Within r2SCAN ΔSCF on r2SCAN+rVV10 geometries, a surface Ru atom (bonded to 9 Ru, and to 2 C of the adsorbate; 1.2 Å below the adsorbate-free surface's top heavy atom) beside the adsorbed product of the step RuCp2 → C10H9Ru* + H* (RuCp2 dissociates at a C-H bond of a ring) on Ru(0001)-p(2×2)-O (θ = 1/4, hcp sites) (adsorbed at a surface density of 0.99 × 10¹⁴ per cm²) (remark: its lab check passed, but had no case like this; the product may have lower forms) is found to have a core-level Ru 3d5/2 binding energy (from the Fermi level, calibrated to one measured line) of 279.57 eV, a core-level Ru 3d5/2 binding-energy shift (relative to the substrate's own line) of -0.43 eV, an initial-state part of the Ru 3d5/2 shift (relative to the substrate's own line) of -0.37 eV and a final-state (screening) part of the Ru 3d5/2 shift (relative to the substrate's own line) of -0.06 eV.